With transition-state theory on rev-vdW-DF2//r²SCAN+rVV10, we obtain for the reaction [C3H3N2]* + Ru(tmm)(CO)3 → [C3H3N2]Ru(tmm)(CO)2* + CO (Ru(tmm)(CO)3 = tricarbonyl(trimethylenemethane)ruthenium) at a full inhibitor layer of imidazole (bound by imidazole → C3H3N2* + ½ H2; 4.4 per nm²), less one molecule per cell, on clean Ru(0001) surface (1.57 nm² cell, gas at 10 Pa) (remark: not checked against measurements; from a constrained structure, not a true saddle; other bonds change too; the top may be a constrained point on the way into the layer; with estimated vibrations) a log10 of the site-normalized net reaction rate in s⁻¹ at 150 °C, with competing channels neglected of -14.4, a log10 of the site-normalized net reaction rate in s⁻¹ at 250 °C, with competing channels neglected of -11.9 and a log10 of the site-normalized net reaction rate in s⁻¹ at 350 °C, with competing channels neglected of -10.1. Calculations on (cyclopentadienyl)tris(dimethylamido)hafnium adsorbed on amorphous InGaZnO4 surface bearing 6.9 OH groups per nm² (1.16 nm² cell) with ωB97M-V//r²SCAN+rVV10 (remark: not checked against measurements; one patch of a glass that a learned potential made; the slab has a lower form) yield an adsorption energy for molecular (undissociated) adsorption, negative if favorable of -2.64 eV. With r²SCAN+rVV10, we obtain for the reaction WF5* + H2 → WHF4* + HF on model native oxide of copper, Cu2O(100) with 5.6 bridging OH per nm², holding the surface product of O-H* + WF6 → O-WF5* + HF (1.43 nm² cell) a W–H bond length of the newly formed bond in the product of 1.70 Å. Calculations on tricarbonyl(trimethylenemethane)ruthenium adsorbed on a full inhibitor layer of (3-aminopropyl)triethoxysilane (bound by APTES + H* → SiC7H18NO2* + C2H6O; 0.7 per nm²) on model SiOCH: methylated a-SiO2, 2.8 Si-CH3 nm⁻², 1.4 OH nm⁻² (1.45 nm² cell) with transition-state theory on optB88-vdW//r²SCAN+rVV10 (remark: not checked against measurements; one patch of a glass that a learned potential made; the slab may have a lower form; with estimated vibrations) yield an Arrhenius activation energy Ea,des for desorption of the intact molecule, T = 250 °C of 0.77 eV, a log10 of the molecular desorption rate constant in s⁻¹ at 150 °C of 8.4, a log10 of the molecular desorption rate constant in s⁻¹ at 250 °C of 10.1 and a log10 of the molecular desorption rate constant in s⁻¹ at 350 °C of 11.3.